| formula | space group | case | functional | result |
|---|---|---|---|---|
| Sr6SnS8 | Fm-3m | on the lattice of Ca6SnS8 | r²SCAN | lowest optical phonon at the zone centre (negative if imaginary) 65.35 cm⁻¹; mean electronic relative permittivity 4.724; long-wavelength refractive index (mean over directions) 2.174; birefringence (extraordinary less ordinary index) 0.000 |
| BaZnGe | P63/mmc | +0.8% biaxial strain in the (0001) plane | GGA-PBEsol | lowest optical phonon at the zone centre (negative if imaginary) 64.30 cm⁻¹ |
| SnCeO4 | P4/mmm, no. 123 | (001) biaxial strain, ε = -1.5% | HISS | lowest optical phonon at the zone centre (negative if imaginary) -287.5 cm⁻¹ |
| GaInAs2 | R-3m, no. 166 | - | PET-OMat-S (machine-learned potential) | highest zone-centre vibration of the computed cell 248.2 cm⁻¹ |
| Al6SbAsTe4 | C2/m | - | PET-MAD-S 1.6 (machine-learned potential) | transverse speed of sound in a polycrystal 2.869 km/s; elastic Debye temperature 332.0 K |
| SrGe4O9 | C2 | - | GGA-PBEsol | mean electron mass 0.34 m_e |
| Ga3CuAs2Se2 | P-4m2, no. 115 | - | LDA | energy of formation -0.38 eV/atom |
| Sn2F3Cl | Cmcm, no. 63 | - | PET-MAD-S 1.6 (machine-learned potential) | energy of formation -2.09 eV/atom |
| KHCl2 | I4/mcm | - | r²SCAN | energy of formation -1.44 eV/atom |
| Fr2Li2ZnCuPo4 | C222 | - | GGA-PBEsol | density of states within about 0.4 eV of the Fermi level 0.410 states/eV per atom; highest zone-centre vibration of the computed cell 322.9 cm⁻¹; energy of mixing from FrLiZnPo2 and FrLiCuPo2 in the I-4m2 structure 9.913 meV/atom |
| In3MgBa | I-4m2, no. 119 | (001) biaxial strain, ε = -1% | vdW-DF-C09 | density of states within about 0.2 eV of the Fermi level 0.302 states/eV per atom; energy relative to the unstrained cell 1.205 meV/atom; mean in-plane stress, positive in tension -0.767 GPa |
| CoGe2 | Fm-3m | - | GGA-PBEsol | energy of formation -0.21 eV/atom |